{"formula": "gaseous Sc(OH)(OiPr)2⁺", "case": "doublet, cation of: hydroxodiisopropoxoscandium", "xc": "ωB97X-D3(BJ)", "distance from the Sc centre to the nearest ligand O atom [angstrom]": 1.805, "maximum centre-to-ligand Sc–O distance [angstrom]": 2.145, "smallest oxygen–scandium–oxygen angle [°]": 109, "largest O–Sc–O bond angle [°]": 124}